{"formula": "monoclinic hafnium oxide", "case": "Br at the O position, on the O site with 3 Hf neighbours at a mean 2.08 Å, net spin 1 μB at charge +4 and 0 μB at charge +3", "xc": "DD-r2SCAN", "remark": "it has rearranged away from the named sites; one charge is never the lowest (negative U); such values missed their lab check", "Eem^vert (e⁻ capture, initial q = +4) [eV]": 4.76}